First-principles data

According to DFT-r2SCAN, a (100)-oriented surface of AlIr2NbCa (I-4m2) (6.2 Å film) has a work function of 3.92 eV. According to HISS, a (10-10)-oriented surface of Al2InC (P63/mmc) (5.4 Å film) has a work function of 4.26 eV. At the DFT-PBEsol level, a (10-10)-oriented surface of Cu2Pt3 (P-3m1) (4.7 Å film) shows a work function of 5.38 eV. At the DFT-HSE06 level, a (11-20)-oriented surface of GaNi2La (R-3m) (12.4 Å film) shows a work function of 3.46 eV.